With r²SCAN, we obtain for PbPdPr [#189] (remark: metallic, and in good metals electrons carry most of the heat) a Pugh ratio (K/G) of 2.32, a longitudinal acoustic velocity of 3.59 km s⁻¹, a vt of 1.88 km s⁻¹, a mean sound speed of 2.10 km s⁻¹, a characteristic Debye temperature Θ of 216 K and a minimum phonon thermal conductivity of 0.49 W m-1 K-1. With r²SCAN, we obtain for Ba₄C₂CuNaO₁₀ [#121] a per-atom electron population of the occupied Ba(5p) states of 5.9, a normalized first moment of the occupied Ba 5p projected density of states about the VBM of -11.19 eV, a per-atom electron population of the occupied Cu(3d) states of 9.0, a normalized first moment of the occupied Cu 3d projected density of states about the VBM of -3.00 eV, a per-atom electron population of the occupied C(2p) states of 1.4 and a normalized first moment of the occupied C 2p projected density of states about the VBM of -6.69 eV. Calculations on CrCuS₄Zr [#10] with r²SCAN yield a per-atom electron population of the occupied Cu(3d) states of 9.7, a normalized first moment of the occupied Cu 3d projected density of states about the VBM of -2.15 eV, a per-atom electron population of the occupied Cr(3d) states of 4.7, a normalized first moment of the occupied Cr 3d projected density of states about the VBM of -2.82 eV, a per-atom electron population of the occupied Zr(4d) states of 2.7 and a per-atom electron population of the occupied S(3p) states of 4.7. Calculations on NiPd₄Pt₂ [#65] with r²SCAN yield a reflectance at 450 nm of 68 %, a reflectance at 550 nm of 72 %, a reflectance at 633 nm of 76 % and a reflectance at 650 nm of 76 %. Calculations on RbHTeOF4 [C2/c] with r²SCAN yield a magnitude of CQ(H) of 0.232 MHz, a highest H NQR frequency of 0.181 MHz, a tellurium electric field gradient (Vzz) of -57.8 ×10²¹ V/m², a (Vxx − Vyy)/Vzz at the Te site of 0.09, an oxygen electric field gradient (Vzz) of -13.0 ×10²¹ V/m² and a (Vxx − Vyy)/Vzz at the O site of 0.91. Calculations on CoRu3Ga4 [P4/mmm] with r²SCAN yield a bulk elastic modulus of 207 GPa. With r2SCAN+U, we obtain for Li2UPuF8 [I-4] a volume per atom of 13.4 Å³/atom. Calculations on YAgW2O8 [P-1] with r²SCAN yield a per-atom electron population of the occupied O(2p) states of 4.8 and a normalized first moment of the occupied O 2p projected density of states about the VBM of -4.12 eV. With r²SCAN, we obtain for F₂NdPrS₂ [#99] (remark: 4f levels left out) a hull distance of 1 meV atom⁻¹ and a calculated density of 5.88 g/cm3. With r2SCAN+rVV10 shifted to the HSE06 gap, we obtain for C₈H₁₄NO₇V [#2] a threshold energy for direct absorption of 1 per micrometer of 3.46 eV, a theoretical absorption onset relative to the band gap of 0.01 eV, a threshold energy for direct absorption of 10 per micrometer of 3.46 eV, an α_direct at λ = 589 nm of 0.00 per μm and an ideal PCE at 0.5 μm absorber thickness (direct transitions only) of 1.0 %. With r²SCAN, we obtain for Ni₃Pt [#65] an E_form of -0.08 eV/atom. Calculations on In₈La₂Zn [#123] with r²SCAN yield a spectral width of the indefinite-permittivity range of 0.00 eV and an interband ε2 averaged over 800–2500 nm of 54. With r²SCAN, we obtain for InPd₄Sc₅ [#123] a DOS at the Fermi level of 0.61 per eV per atom. With r²SCAN, we obtain for MgSn₂Sr₂ [#12] a Sr 4d PDOS at EF (states/eV/Sr atom) of 0.11, a Sn 5s PDOS at EF (states/eV/Sn atom) of 0.014 and a Sn 5p PDOS at EF (states/eV/Sn atom) of 0.079. With r²SCAN, we obtain for MnAu7 [I4/mmm] a volume-normalised absorption cross-section of a small spherical particle in water over 400–700 nm of 25 μm²/μm³ and a volume-normalised absorption cross-section of a small spherical particle in water over 700–1350 nm of 3.1 μm²/μm³. Calculations on Br₃ClCuFe [#1] with r2SCAN+U+rVV10 yield a VB1–VB2 splitting in the spin channel of the VBM of 0.01 eV. With r²SCAN, we obtain for CFe₂Ge₂ScZr [#8] a magnitude of CQ(Zr) of 14.4 MHz, a highest Zr NQR frequency of 3.86 MHz, a carbon electric field gradient (Vzz) of -1.67 ×10²¹ V/m² and a (Vxx − Vyy)/Vzz at the C site of 0.48. With r2SCAN+U, we obtain for MnRhGeO6 [P42nm] a per-atom electron population of the occupied Ge(4p) states of 0.9, a normalized first moment of the occupied Ge 4p projected density of states about the VBM of -6.14 eV, a per-atom electron population of the occupied O(2p) states of 4.9 and a normalized first moment of the occupied O 2p projected density of states about the VBM of -4.16 eV. Calculations on Ba₃O₆Sb [#14] with r²SCAN yield a net magnetization of 0.10 Bohr magnetons per atom. Calculations on Ag₃GeS₂Se₂ [#5] with r²SCAN yield a DOS at the Fermi level of 0.91 per eV per atom. Calculations on GeMnPr [#129] with r²SCAN yield a bulk elastic modulus of 74 GPa. With r2SCAN+U, we obtain for AgMnF5 [P-1] a silver electric field gradient (Vzz) of -7.53 ×10²¹ V/m² and a (Vxx − Vyy)/Vzz at the Ag site of 0.63. Calculations on Y8InS4 [I4/m] with r2SCAN+rVV10 yield a real dielectric function ε1(633 nm) of 0.03 and an imaginary part of the dielectric function at 633 nm of 11. With r²SCAN, we obtain for B₄HfNb₃ [#25] an elastic shear modulus of 198 GPa, a modulus of elasticity in tension of 471 GPa, a Poisson's coefficient ν of 0.19, a calculated density of 8.84 g/cm3, a modulus of hydrostatic compression of 252 GPa and a universal anisotropy index A^U of 0.10.